compound & symmetry & case & method & remark & isotropic hyperfine coupling constant of ¹⁷⁷Hf [MHz] & ¹⁷⁷Hf dipolar HFC A$_{dip}$ (A∥ = A$_{iso}$ + 2A_dip) [MHz] \\
\hline
polar orthorhombic hafnium oxide & Pca2$_{1}$ & O-O pair ($\mathrm{O_{i}}$–$\mathrm{O_{i}}$), charge -1, spin 1/2, about C1 symmetry, nucleus: Hf with 7 O at 2.05 to 2.24 Å, 2.05 Å from the atom with the most spin & DD-PBE0 on HSE06 geometries & this charge is never the stable one; the electron may be partly the host's own; the isotropic part lacks core polarization & -11.9 & -0.43 \\